First-principles data

According to one-shot HSE06 on r2SCAN+rVV10 orbitals and geometries, a free-standing HfO2 slab (parent phase: tetragonal P42/nmc, orientation: (110), cation layers: 2) (hkl relative to a 3.6 Å × 3.6 Å × 5.2 Å cell, unpassivated, symmetry enforced) (remark: not checked against measurements) has an energy of the parent bulk crystal relative to the bulk monoclinic (P21/c) phase of 155.5 meV per cation.
At the DFT (r2SCAN) level, an In atom (bonded to 6 O; 3.47 Å from the defect) at interstitial H (charge -1; as a hydroxyl; nearest metals Ga at 2.4 Å, In at 2.6 Å, In at 2.7 Å, In at 2.8 Å and In at 3.2 Å) in a-In–Ga–Zn–O with cation ratio In:Ga:Zn = 4:1:1 (remark: such values missed their lab check, which had only other elements; a learned potential made the glass; metals trap two of the electrons, and in HSE06 such forms are almost never as stable as charge +1; includes a lasting rearrangement of the glass) shows a ¹¹⁵In nuclear quadrupole coupling constant (C_Q) of 199 MHz and an electric-field-gradient (EFG) asymmetry η of 0.77.
At the harmonic transition-state theory on r2SCAN+rVV10//rev-vdW-DF2 level, the formation of MoOCl2* and NH3* from MoO(NH3)Cl2* on the Mo/N-terminated (001) facet of β-phase Mo2N (remark: the same calculation in rev-vdW-DF2 missed its lab check on barriers; the program warned about an electronic state) shows a log10(k_rev/s⁻¹) at 300 °C, per site at unit coverages of 7.0.
At the r2SCAN+rVV10 level, the etch step ClF3(g) → Cl (on 2 Ru) + F (on 1 Ru) + 2 F (each on 2 Ru) (ClF3 breaking its Cl-F bond) on bare Ru(10-10) (0.92 nm² cell) (remark: r2SCAN+rVV10's magnetism here may be an artefact) shows a difference in zero-point vibrational energy between the product and the separated reactants of -0.02 eV.
According to PBEsol (partly with r2SCAN force constants) + T-matrix and Boltzmann transport, Mn incorporated on the Si sublattice in β-silicon nitride (defect conc. 1E20/cm3, q = -2, 5 unpaired e⁻, directional avg., excl. free-carrier scattering) (remark: the same calculation in r2SCAN missed its lab check on dopants that give free carriers; the defect's scattering is probably a little low; leaves out scattering by the defect's spin or reorientation; may not be converged in the phonon mesh; this method makes the pure crystal's conductivity far too high) has a 300 K lattice thermal conductivity with phonon MFPs boundary-limited to 20 nm of 15.1 W/mK, a 300 K lattice thermal conductivity with phonon MFPs boundary-limited to 100 nm of 25.6 W/mK and a 300 K lattice thermal conductivity with phonon MFPs boundary-limited to 1000 nm of 40.1 W/mK.
At the DD-RSH-CAM level, an interstitial Ar atom in ferroelectric lithium tantalate (R3c) (remark: the carriers may be the host's own; a lower state may be missing; the guest may have taken a host atom's site; this method missed its lab check) shows a max. stable charge state q of 4 e and a lowest thermodynamically stable charge state of 0.00 e.
At the PBEsol ΔSCF on r2SCAN geometries level, Si incorporated on the As sublattice neighboring an As vacancy in gallium arsenide (charge 0, atom: Ga with 1 Si at 2.34 Å and 2 As at 2.42 Å, 2.3 Å from the defect) (remark: such values missed their lab check, which had only other elements; one k-point can split like atoms by about 0.3 eV) shows a Ga 2p core-level binding energy shift from the defect-free crystal of -0.06 eV.
According to DFT (r2SCAN), a Zn atom (bonded to 5 O; to 4 O without the defect; 3.36 Å from the defect) at an O vacancy holding one H (charge +1; as H on metal; the missing O was bonded to 1 In, 1 Ga and 2 Zn; nearest metals Zn at 1.8 Å, Zn at 2.1 Å, In at 2.5 Å, Ga at 2.9 Å and Zn at 3.4 Å) in a-In–Ga–Zn–O with cation ratio In:Ga:Zn = 4:2:3 (remark: such values missed their lab check; a learned potential made the glass) has a C_Q (e²qQ/h) of ⁶⁷Zn of 43.3 MHz and an electric-field-gradient (EFG) asymmetry η of 0.51.
According to DFT (PBEsol), randomly distributed O interstitials in hexagonal titanium (P6_3/mmc) (12.0 defects per 100 lattice sites) has a d_min(O–O) of 2.89 angstrom, a minimum interatomic distance r_min for O-Ti pairs of 2.02 angstrom and a d_min(Ti–Ti) of 2.77 angstrom.
At the r2SCAN+rVV10 level, pseudomorphic Mo/Au(110) shows a lattice mismatch strain of the film against fcc (110) at the same volume per atom (positive if the film is stretched) of 3.5 %.
At the transition-state theory on r2SCAN+rVV10 level, the reaction O-H* + MoO2Cl2 → O-MoO2Cl* + HCl at a full inhibitor layer of (dimethylamino)trimethylsilane (bound by SiMe3(NMe2) + H* → SiC3H9* + C2H7N; 3.9 per nm²) on amorphous Ta2O5 with 4.7 OH per nm² (1.27 nm² cell, gas at 10 Pa) (remark: not checked against measurements; from a constrained structure, not a true saddle; one patch of a glass that a learned potential made; the constraint may raise the top; the slab has a lower form; the true top may be higher; with estimated vibrations) shows a base-10 logarithm of the per-site net rate in s⁻¹ at 250 °C, assuming no competing reactions of -21.4, a base-10 logarithm of the per-site net rate in s⁻¹ at 400 °C, assuming no competing reactions of -17.0 and a base-10 logarithm of the per-site net rate in s⁻¹ at 550 °C, assuming no competing reactions of -14.2.
At the r2SCAN+rVV10 level, the reaction [C4H11O3Si]* + Ru(tmm)(CO)3 → [C4H11O3Si]Ru(tmm)(CO)2* + CO (Ru(tmm)(CO)3 = tricarbonyl(trimethylenemethane)ruthenium) at a full inhibitor layer of butyltrihydroxysilane (bound by Si(nBu)(OH)3 → SiC4H11O3* + H*; 2.8 per nm²), less one molecule per cell, on methylated amorphous SiO2 with 2.8 Si-CH3/nm² and 1.4 OH/nm² (model of SiOCH) (cell footprint 1.45 nm²) (remark: an unconfirmed saddle; one patch of a glass that a learned potential made; the slab may have a lower form) shows an atoms-in-molecules (AIM) charge of the reacting O atom at the transition state of -1.48 e, an atoms-in-molecules (AIM) charge of the reacting Ru atom at the transition state of 0.90 e and an atoms-in-molecules (AIM) charge of the reacting C atom at the transition state of 1.14 e.
At the PBE0-D3(BJ)/SMD//B3LYP-D4 with no outer waters level, the aqueous conversion of [Au(C2O4)(H2O)2]⁺ (square planar, singlet, ligand bound by 2 carboxyl O) to [Au(C2HO4)(OH)(H2O)2]⁺ (square planar, singlet, ligand bound by 1 carboxyl O, protonated at carboxyl O) (balanced by liquid water; ligand, in any protonation state: oxalate) (remark: not checked against measurements) shows a change in standard Gibbs free energy at 25 °C of 15.8 kJ mol⁻¹.
At the LC-ωPBE-D3(BJ)/SMD//B3LYP-D4 level, the reaction of water with SiH2(SiH3)-F (a cluster model for silicon previously etched with a halogen) that breaks the Si-F bond in aqueous solution (microsolvated by 3 additional waters, in pure water, associative channel) (remark: this method missed its lab check) shows a free energy of activation ΔG_act (25 °C, max. rise from reactants or any prior minimum) of 62.0 kJ mol⁻¹ and a log10 of the reaction rate per bond in 1/s from the Eyring equation for pure water at 25 °C of 1.9.
At the DFT-LDA level, polar orthorhombic (Pca21) HfO2 with Mg on 3.12% of the cation sites and compensating vacancies on 1.56% of the O sites ((001) film at -1% biaxial strain, one quasi-random Hf31MgO63 cell, uniform polarization reversal with the polar and spacer layers swapping roles) (remark: the same calculation in r2SCAN+rVV10 missed its lab check; real films switch at far lower fields) shows an Ec (intrinsic, max. path slope, forward) of 15.5 MV/cm and a backward-switching intrinsic Ec, from the steepest gradient of the energy–polarization path of 13.6 MV/cm.
At the a mean-field microkinetic model on r2SCAN+rVV10//rev-vdW-DF2 (worse than guessing on published processes) level, three-step thermal ALD of Mo on the Mo(110) surface with sequential Mo(CO)6, HI and H2 exposures (doses: 10 Pa for 2 s then 100 Pa for 10 s then 100 Pa for 10 s, with 5 s purges) (remark: this model missed its lab check; the model has no sink for the precursor's carbon, so any that stays limits growth; saturation is unsure, as dense layers rebuild the surface; unlimited, CVD-like growth from an endless supply of gas, with solid C favoured) shows a net Mo deposition per ALD cycle at 200 °C of 3.9 atoms/nm², a net Mo deposition per ALD cycle at 300 °C of 1400 atoms/nm² and a net Mo deposition per ALD cycle at 400 °C of 50000 atoms/nm².